DFT results

Formula  Space group  Case  Method  Remark  Quadrupole coupling constant eQV_zz/h for titanium-47 [MHz]
rutile TiO2  P42/mnm  Cu on Ti's site, charge -1, spin 1, about D2h symmetry, nucleus: Ti with 6 O at 1.90 to 1.99 Å, 2.92 Å from the atom with the most spin, mean of 2 alike  r2SCAN on HSE06 geometries  not checked against measurements  -18.1
monoclinic HfO2  P2_1/c  vacancy–Ti complex (VO–TiHf), charge +1, spin 1/2, on the O site with 3 Hf at a mean 2.08 Å, about C1 symmetry, nucleus: Ti with 6 O at 1.96 to 2.28 Å, part of the defect and with the most spin  r2SCAN on HSE06 geometries  not checked against measurements  -31.6